Calculated properties

r2SCAN+rVV10 gives TiHfSe₃ (P3̄1c) a volume of 21.5 Å³ per atom. DFT-r2SCAN gives AlInZn₃N₄ (P6₃mc) a volume of 12.3 Å³ per atom. DFT-r2SCAN predicts that ZrGa₂O₃ (P2₁/c) has a volume of 13.5 Å³ per atom. DFT-r2SCAN predicts that TiMn₂Te₄ (C2/m) has a volume of 26.1 Å³ per atom. DFT-r2SCAN predicts that Mn₃Ta₂Zr₂ (I4/mmm) has a volume of 17.2 Å³ per atom. r2SCAN+rVV10 predicts that Al₂TeS₅ (R3̄m) has a volume of 20.8 Å³ per atom. r2SCAN+rVV10 gives IrBiYSe₅ (P1̄) a volume of 26.6 Å³ per atom. DFT-r2SCAN gives Ti₂HfN₄ (P2/c) a volume of 11.5 Å³ per atom. DFT-r2SCAN gives PtRh₂Cr (P4/mmm) a volume of 14.0 Å³ per atom. DFT-r2SCAN gives Mn₅Mo₃Zr₂Hf₂ (P6̄m2) a volume of 17.0 Å³ per atom. DFT-r2SCAN gives Sc2GaN3 (Imm2) a volume of 11.4 Å³ per atom. DFT-r2SCAN gives Sc₃GdO₆ (P2₁/m) a volume of 11.7 Å³ per atom. DFT-r2SCAN gives MoGaYO₆ (P2₁/c) a volume of 15.0 Å³ per atom. r2SCAN+rVV10 gives Sc₂SbTe₅ (C2/m) a volume of 31.5 Å³ per atom. r2SCAN+rVV10 gives IrPtSnSiSb (Pnma) a volume of 19.4 Å³ per atom. r2SCAN+U predicts that Ni₄Cu₃O₇ (P1) has a volume of 9.4 Å³ per atom.